DFT results

| formula | system | theory | remark | harmonic vibrational wavenumber ν̃ [1/cm] |
|---|---|---|---|---|
| SiO2(101) (α-cristobalite, 4.9 single silanols/nm²) | band of the symmetric B-Cl stretch of Cl bonded to B (mixed with the skeletal bend at B bonded to two Cl and O; motion of the slab's own bonds; one mode per cell) at the reacting site after the step O-H* + BCl3 → O-BCl2* + HCl, 1.6 nm² supercell | PBEsol | such values missed their lab check in r2SCAN+rVV10; the product may have lower forms; less sure, as it couples to atoms that were held | 515 |